With RPBE, we obtain for tungsten carbide in P-6m2, no. 187 (WC-type structure, in biaxial tension in (10-10), equal strains in the plane, free along its normal) (remark: past the first instability in r2SCAN) an average biaxial true stress at 12% equibiaxial strain of 60.1 GPa, an average biaxial true stress at 14% equibiaxial strain of 62.8 GPa, an average biaxial true stress at 16% equibiaxial strain of 63.2 GPa, an average biaxial true stress at 17% equibiaxial strain of 62.9 GPa and an average biaxial true stress at 18% equibiaxial strain of 59.3 GPa.